Simulation summary

r2SCAN+rVV10 run on Cr2Se2ClI [Pmm2], free-standing 2D crystal, 2 ML finished: net spin moment = 1.00 μB/atom